{"formula": "MgSb2", "sg": "P21/c", "xc": "r²SCAN+rVV10", "formation energy [eV per atom]": -0.2}